DFT results

CdZnTe2 in Pmc21, +1.5% shear strain between [100] and [001]; r²SCAN; mean nearest-neighbour (NN) spacing: 2.695 Å; shortest Zn–X distance (X in the first shell): 2.646 Å; longest Zn–neighbour distance in the first coordination sphere: 2.676 Å
monoclinic Na2Sc2S3Te in C2, with the lattice vectors of Na2Al2S3Te; GGA-PBEsol; mean nearest-neighbour (NN) spacing: 2.488 Å; mean distance d_avg of the 3 nearest atoms from the Sc site: 2.384 Å
MgRhZn in Amm2, +3% biaxial strain in the (100) plane, other dimensions held; r²SCAN; mean nearest-neighbour (NN) spacing: 2.698 Å; shortest Zn–X distance (X in the first shell): 2.687 Å; longest Zn–neighbour distance in the first coordination sphere: 3.187 Å
SrAl2Te4 in I422, on the lattice of CaAl2Te4; r²SCAN; mean nearest-neighbour (NN) spacing: 2.742 Å; mean distance d_avg of the 8 nearest atoms from the Sr site: 3.457 Å